Calculated properties

Task: estimate the GFN1-xTB (tight binding) result for TiSi3C4 [P3m1] (-4.5% uniaxial strain along [11-20]).
Answer: hole mass (harmonic mean over directions) 1.261 m_e, energy relative to the unstrained cell 22.41 meV/atom and uniaxial stress, positive in tension -14.20 GPa